Computed values

r2SCAN+rVV10 run on free-standing (111) slab of monoclinic (P21/c) ZrO2 with 2 cation layers, bare surfaces (remark: not checked against measurements) finished: separation of cation layers 1 and 2 (layer 1 outermost, mean of the two faces) = 2.801 Å